Calculated properties

With PBEsol, we obtain for TeO2 [Fdd2] a lattice constant b of 10.55 Å, a lattice constant c of 4.575 Å, a density of 5.679 g/cm³ and a mean distance to the nearest neighbour of 1.907 Å. When TeO2 (paratellurite, P41212) is measured, the density is 6 g/cm³ (293 K).